* adsorbate-free Co (0001) facet, surface Co atom (bonded to 9 Co, and to O of the adsorbate; 0.1 Å above the adsorbate-free surface's top heavy atom; one of 2 alike) beside intact adsorbed tBuCOOH, adsorption density 1.19 nm⁻²: r2SCAN+rVV10 lower end of the Co–Co bond-length range 2.44 Å, upper end of the Co–Co bond-length range 2.54 Å, d(Co–O_ads) 2.17 Å